compound  space group  functional  elastic shear modulus [GPa]  Young's modulus (Y) [GPa]
V3O5  P-1  r2SCAN+U  92  241